Within BSE on r2SCAN, (NO)(BF<sub>4</sub>) (P2<sub>1</sub>2<sub>1</sub>2<sub>1</sub>) (element: O) is found to have an E<sub>CBM</sub> − E<sub>peak</sub> for the first O K-edge XANES peak (BSE) of 7.5 eV and an O K-edge linear dichroism of 12.86 Mb.